First-principles data

| crystal | space group | case | method | remark | result |
|---|---|---|---|---|---|
| BaSrZrSnO$_6$ | P4mm | superlattice with a 1 + 1 repeat | rigid-ion Morse (force field) | - | elastic Debye temperature 541.0 K |
| NbMoSe$_4$ | P$\bar{6}$m2 | - | PBE+D3(BJ) | - | density 6.853 g/cm³; mean distance to the nearest neighbour 2.561 Å; lattice constant a 3.349 Å; lattice constant c 12.59 Å; mean distance from Se to its 3 nearest neighbours 2.561 Å |
| TaNbW$_2$C$_2$N$_2$ | Pm | superlattice with a 2 + 2 repeat | DFT-PBEsol | - | formation energy -0.77 eV per atom |
| RuRhCo2 | P3m1 | - | SCAN | - | net magnetic moment 0.87 μB per atom |
| Pd$_2$GeSi | Pmc2$_1$ | - | DFT-PBEsol | doubtful: it includes the strain energy of another functional's geometry | formation energy -0.55 eV per atom |
| Sn$_2$ZrRuO$_6$ | R3m | - | DFT-PBE | - | density of states within about 0.4 eV of the Fermi level 0.343 states/eV per atom; largest spin moment on one atom 1.344 μB |
| In$_2$AsP | P$\bar{4}$m2 | - | DFT-PBE | - | density 4.973 g/cm³; mean distance to the nearest neighbour 2.615 Å; lattice constant a 4.294 Å; lattice constant c 6.076 Å; mean distance from In to its 4 nearest neighbours 2.630 Å |
| CuAu-ordered Ga2SbAs | P-4m2 | 1 + 1 superlattice | PET-MAD-S 1.6 (machine-learned potential) | - | shear modulus (Hill average) 35.03 GPa; Young's modulus (Hill average) 86.94 GPa; Poisson's ratio (Hill average) 0.241; Vickers hardness (empirical estimate) 5.290 GPa; longitudinal speed of sound in a polycrystal 4.354 km/s; transverse speed of sound in a polycrystal 2.544 km/s |
| InGaSb$_2$ | P3m1 | superlattice with a 2 + 2 repeat | DFT-PBEsol | - | density 5.657 g/cm³; mean distance to the nearest neighbour 2.710 Å; lattice constant a 4.451 Å; lattice constant c 14.65 Å; mean distance from Ga to its 4 nearest neighbours 2.687 Å; mean distance from In to its 4 nearest neighbours 2.781 Å |
| Sn$_2$Pb$_2$Se$_2$TeS | P4/mmm | superlattice with a 2 + 2 repeat | DFT-PBE | - | formation energy -0.41 eV per atom |
| La$_2$MnCoGe$_2$ | P$\bar{4}$m2 | - | DFT-PBEsol | doubtful: the average over energy may be far from the value at the Fermi level itself, and can even change the other way | density of states within about 0.4 eV of the Fermi level 0.896 states/eV per atom; spin polarisation near the Fermi level -24.86 % |
| Al$_2$Ga$_2$N$_2$PAs | Pm | superlattice with a 1 + 1 repeat | DFT-r2SCAN | - | density of states within about 0.4 eV of the Fermi level 0.083 states/eV per atom |
| Ti4CoNiCu2 | P21/m | 2 + 2 superlattice | DFT-PBE | - | mean distance from Co to its 14 nearest neighbours 2.750 Å; mean distance from Ni to its 14 nearest neighbours 2.773 Å |
| tungsten disulfide (WS$_2$) | - | atomically thin sheet, bilayer, parallel stacking, S above a hollow site | DFT-r2SCAN | doubtful | ionization potential 5.48 eV |
| NiPdGe$_2$ | Pmn2$_1$ | superlattice with a 2 + 2 repeat | vdW-DF-cx | - | volume 14.8 Å³ per atom |
| magnesium chloride (MgCl$_2$) | - | atomically thin sheet, parallel-stacked bilayer, Cl on top of Mg | r2SCAN+D4 | - | calculated band gap 6.79 eV |
| indium monotelluride (InTe) | - | atomically thin sheet, parallel-stacked bilayer, Te on top of In | PBE+D3(BJ) | - | ionization potential 5.04 eV |
| Ge$_2$SnSiO$_8$ | P1 | superlattice with a 2 + 2 repeat | DFT-PBEsol | - | volume 15.7 Å³ per atom |
| tin disulfide (SnS$_2$) | - | atomically thin sheet, bilayer, one layer rotated by 180°, S directly above S | r2SCAN+rVV10 | - | ionization potential 7.06 eV |
| Al$_2$AsP | P$\bar{4}$m2 | - | PBE+D3 | - | hole mass (harmonic mean over directions) 0.290 m_e |
| TiHfCN | P4/mmm | - | DFT-r2SCAN | - | volume 11.1 Å³ per atom |
| CsK$_3$Hg$_4$Sb$_4$ | P2/m | - | DFT-PBE | - | lattice constant a 8.512 Å; lattice constant b 4.913 Å; lattice constant c 10.90 Å; density 5.606 g/cm³; mean distance to the nearest neighbour 3.177 Å; β of the conventional cell 90.23 ° |
| CdHgSTe | R3m | - | DFT-PBE | - | formation energy -0.32 eV per atom |
| AlGaPAs | P3m1 | superlattice with a 3 + 3 repeat | DFT-PBEsol | doubtful | static dielectric constant 12.4 |